DFT results

When As on Al's site in GaAlSb2 in P-4m2 (an ordered alloy) is calculated with HSE (remark: a charge may not be stable; spin-orbit coupling matters here, and is left out), the transition level above valence band (+2/+1) is 0.23 eV and the transition level below conduction band (+2/+1) is 0.87 eV.

We ran HSE on Be-site B adjacent to H at an interstitial site in wurtzite BeO in P63mc, #186 (lowest-energy configuration for each charge state) (remark: the pair may not be bound; not checked against measurements) and found that its transition level above valence band (+2/0) is 4.51 eV, its pressure coefficient of the transition level's height above the valence band (+2/0) is 3 meV/GPa and its pressure coefficient of the transition level's depth below the conduction band (+2/0) is 47 meV/GPa.

We ran HSE on Mg on Mo's site in free-standing monolayer 2H-MoSe2 (remark: such values missed their lab check) and found that its transition level above valence band (0/-1) is 0.84 eV, its transition level below conduction band (0/-1) is 1.14 eV, its transition level relative to the vacuum level (0/-1) is -4.88 eV, its transition level above valence band (-1/-2) is 1.98 eV, its transition level below conduction band (-1/-2) is -0.01 eV and its transition level relative to the vacuum level (-1/-2) is -3.74 eV.

When As-site O in ordered AlSb0.75As0.25 in P-43m, #215 (alloy with ordered site occupancies) is calculated with r²SCAN+rVV10 with HSE06 band edges (remark: spin-orbit coupling matters here, and is left out; this method missed its lab check), the transition level above valence band (+1/-1) is 0.79 eV and the transition level below conduction band (+1/-1) is 0.64 eV.

We ran HSE on the Sn adatom defect in free-standing monolayer InSe (remark: such values missed their lab check) and found that its transition level above valence band (0/-1) is 2.46 eV, its transition level below conduction band (0/-1) is -0.19 eV and its transition level relative to the vacuum level (0/-1) is -3.98 eV.

We ran HSE on La-site Sn in hexagonal La2O3 (M_tot = 0 μ_B at q = +1, M_tot = 1 μ_B at q = 0, metastable state at q = 0) (remark: one charge is never the lowest (negative U)) and found that its transition level above valence band (+1/0) is 3.51 eV and its transition level below conduction band (+1/0) is 1.73 eV.

We ran r²SCAN on Si-site Ge adjacent to a missing O atom in quartz (SiO2) in P3221, #154 (M_tot = 0 μ_B at q = +2, M_tot = 1 μ_B at q = +1) (remark: one charge is never the lowest (negative U); an unsure charge correction; this method missed its lab check) and found that its transition level above valence band (+2/+1) is 1.31 eV and its transition level below conduction band (+2/+1) is 5.29 eV.

When Hf-site Al adjacent to Hf-site Al in monoclinic HfO2 (M_tot = 1 μ_B at q = +1, M_tot = 0 μ_B at q = 0) is calculated with DD-r²SCAN (remark: the same atoms are lower as another defect), the transition level above valence band (+1/0) is 1.32 eV and the transition level below conduction band (+1/0) is 5.26 eV.

When Ga-site Pd in cubic GaAs (lowest-energy configuration for each charge state) is calculated with HSE (remark: the spin is unsure), the transition level above valence band (+1/0) is 0.06 eV, the pressure coefficient of the transition level's height above the valence band (+1/0) is 0 meV/GPa and the pressure coefficient of the transition level's depth below the conduction band (+1/0) is 117 meV/GPa.

When Si-site Al adjacent to Si-site Al in 4H-SiC in P63mc, #186 (lowest-energy configuration for each charge state) is calculated with DD-r²SCAN (remark: the spin is unsure; its two charges lie on unlike sites or axes; not checked against measurements), the transition level above valence band (0/-1) is 0.39 eV, the pressure coefficient of the transition level's height above the valence band (0/-1) is 1 meV/GPa and the pressure coefficient of the transition level's depth below the conduction band (0/-1) is 2 meV/GPa.

In experiments on CdTe (F-43m), the defect level above the valence band is 108 meV (for Ag, acceptor) and the defect level above the valence band is 108 meV (for Ag, substitutional acceptor, photoluminescence). When Cd-site Ag in zinc-blende CdTe in F-43m, #216 is calculated with DD-RSH-CAM (remark: spin-orbit coupling matters here, and is left out; may be too deep; less sure for a partly filled d or f shell; this method missed its lab check), the transition level above valence band (0/-1) is 0.34 eV and the transition level below conduction band (0/-1) is 1.62 eV.

When Zn at an interstitial site in Bi3SbTe6 in R-3m, #166 (alloy with ordered site occupancies) is calculated with r²SCAN+rVV10 with HSE06 band edges (remark: a lower state may be missing; spin-orbit coupling matters here, and is left out; this method missed its lab check), the transition level above valence band (+2/0) is 0.49 eV and the transition level below conduction band (+2/0) is 0.21 eV.

When Al-site Si adjacent to a missing Al atom in B3 AlAs (lowest-energy configuration for each charge state) is calculated with DD-r²SCAN (remark: the spin is unsure; not checked against measurements), the transition level above valence band (0/-1) is 0.91 eV, the pressure coefficient of the transition level's height above the valence band (0/-1) is -12 meV/GPa and the pressure coefficient of the transition level's depth below the conduction band (0/-1) is -6 meV/GPa.

When Ni on Ge's site in cristobalite-like GeSe2 in I-42d is calculated with HSE (remark: less sure for a partly filled d or f shell; the host's gap may be too narrow; this method missed its lab check), the transition level above valence band (0/-1) is 0.47 eV, the transition level below conduction band (0/-1) is 1.98 eV, the transition level above valence band (-1/-2) is 1.20 eV and the transition level below conduction band (-1/-2) is 1.25 eV.

When Al-site Ir in ordered Ga0.875Al0.125As in F-43m, #216 (alloy with ordered site occupancies) is calculated with DD-RSH-CAM (remark: spin-orbit coupling matters here, and is left out; less sure for a partly filled d or f shell; a lower state may be missing), the transition level above valence band (+1/0) is 0.65 eV, the transition level below conduction band (+1/0) is 1.05 eV, the transition level above valence band (0/-1) is 1.00 eV and the transition level below conduction band (0/-1) is 0.71 eV.

We ran r²SCAN+rVV10 with HSE06 band edges on Cl on S's site in Ge4SeS3 in P-1 (an ordered alloy, on the 2i site with 3 Ge neighbours at a mean 2.44 Å) (remark: this method missed its lab check) and found that its transition level above valence band (+1/-1) is 1.31 eV and its transition level below conduction band (+1/-1) is 0.31 eV.

When Sn on Zr's site in monoclinic ZrO2 in P21/c (net spin 1 μB at charge +1 and 0 μB at charge 0) is calculated with HISS (remark: the host itself traps this carrier about as well; this method missed its lab check), the transition level above valence band (+1/0) is 0.78 eV and the transition level below conduction band (+1/0) is 5.36 eV.

We ran DD-RSH-CAM on Al-site Nb in ordered In0.75Al0.25As in P-43m, #215 (alloy with ordered site occupancies) (remark: spin-orbit coupling matters here, and is left out; less sure for a partly filled d or f shell) and found that its transition level above valence band (+1/0) is 0.49 eV and its transition level below conduction band (+1/0) is 0.67 eV.

We ran DD-r²SCAN on H at an interstitial site adjacent to H at an interstitial site in beta-Si3N4 (M_tot = 0 μ_B at q = +2, M_tot = 1 μ_B at q = +1) (remark: one charge is never the lowest (negative U); the pair isn't bound at some charges) and found that its transition level above valence band (+2/+1) is 4.39 eV and its transition level below conduction band (+2/+1) is 2.56 eV.

We ran r²SCAN on Hf-site Si adjacent to a missing O atom in ordered Hf0.5Zr0.5O2 in Pc, #7 (O site, 2 Hf + 2 Zr neighbours at a mean 2.19 Å, net moment 1 μB at charge +1 and 0 μB at charge 0, metastable form at charge 0) (remark: one charge is never the lowest (negative U); this method missed its lab check) and found that its transition level above valence band (+1/0) is 3.44 eV and its transition level below conduction band (+1/0) is 1.03 eV.

When interstitial Ni in Zn4SeS3 in P-43m (an ordered alloy) is calculated with DD-RSH-CAM (remark: a lower state may be missing; less sure for a partly filled d or f shell; this method missed its lab check), the transition level above valence band (+2/+1) is 1.78 eV and the transition level below conduction band (+2/+1) is 1.93 eV.

We ran PBEsol on r²SCAN geometries on an added Mo atom in a-Al2SiO5 (mean over the most stable site of each cell) (remark: not checked against measurements; a learned potential made the glass; this method may prefer other sites) and found that its transition level above valence band (+2/0) is 2.42 eV.

We ran r²SCAN with HSE06 band edges + a hydrogenic model with r²SCAN's band mass on P-site C in ordered Ga0.75Al0.25P in P-43m, #215 (alloy with ordered site occupancies) (remark: this method missed its lab check) and found that its transition level above valence band (0/-1) is 0.08 eV and its transition level below conduction band (0/-1) is 2.21 eV.

When B-site Cr in cubic BAs in F-43m, #216 (lowest-energy configuration for each charge state) is calculated with r²SCAN (remark: not checked against measurements), the transition level above valence band (0/-1) is 1.04 eV, the pressure coefficient of the transition level's height above the valence band (0/-1) is 5 meV/GPa and the pressure coefficient of the transition level's depth below the conduction band (0/-1) is -12 meV/GPa.

We ran HISS on O-site Se in monoclinic Ga2O3 (O site, CN = 4 (Ga), d_avg = 2.01 Å, M = 0 μB (q = +4), 1 μB (q = +3), metastable at q = +3) (remark: it has rearranged away from the named sites; one charge is never the lowest (negative U); an unsure charge correction; this method missed its lab check) and found that its transition level above valence band (+4/+3) is 3.02 eV and its transition level below conduction band (+4/+3) is 2.37 eV.

We ran r²SCAN on Mo at an interstitial site in alpha-Al2O3 in R-3c, #167 (M_tot = 1 μ_B at q = +5, M_tot = 2 μ_B at q = +4) (remark: the same atoms are lower as another defect; an unsure charge correction; one charge would lose its carrier to a band; this method missed its lab check) and found that its transition level above valence band (+5/+4) is -0.10 eV and its transition level below conduction band (+5/+4) is 7.25 eV.

When a substitutional Be atom adjacent to a substitutional S atom in diamond (C) (lowest-energy configuration for each charge state) is calculated with HSE, the transition level above valence band (0/-1) is 5.07 eV, the pressure coefficient of the transition level's height above the valence band (0/-1) is 6 meV/GPa and the pressure coefficient of the transition level's depth below the conduction band (0/-1) is -1 meV/GPa.

When Sn-site Ni in rutile SnO2 in P42/mnm, #136 (M_tot = 3 μ_B at q = -1, M_tot = 2 μ_B at q = -2) is calculated with r²SCAN (remark: the spin is unsure; this method missed its lab check), the transition level above valence band (-1/-2) is 1.52 eV and the transition level below conduction band (-1/-2) is 0.26 eV.

When Al-site Be in ordered In0.25Al0.75P in P-43m, #215 (alloy with ordered site occupancies) is calculated with r²SCAN with HSE06 band edges (remark: may be too deep; the host's gap may be too narrow; only probably shallow; this method missed its lab check), the transition level above valence band (0/-1) is 0.17 eV and the transition level below conduction band (0/-1) is 2.23 eV.

We ran r²SCAN with HSE06 band edges on Ti-site Na in tetragonal BaTiO3 in P4mm, #99 (remark: the perfect host is probably unstable at 0 K; the host's gap is unsure; the carriers probably lie mostly on the host's atoms) and found that its transition level above valence band (+1/-3) is 0.51 eV and its transition level below conduction band (+1/-3) is 2.80 eV.

We ran DD-RSH-CAM on Mn at an interstitial site in macedonite (PbTiO3) (remark: a lower state may be missing; less sure for a partly filled d or f shell; this method missed its lab check) and found that its transition level above valence band (+3/+2) is 2.60 eV, its transition level below conduction band (+3/+2) is 1.26 eV, its transition level above valence band (+2/+1) is 2.94 eV and its transition level below conduction band (+2/+1) is 0.92 eV.

When free-standing 1T-SnSe2 ML with CH in place of one Se atom is calculated with HSE (remark: such values missed their lab check), the transition level above valence band (+1/-1) is 0.83 eV, the transition level below conduction band (+1/-1) is 0.69 eV and the transition level relative to the vacuum level (+1/-1) is -5.75 eV.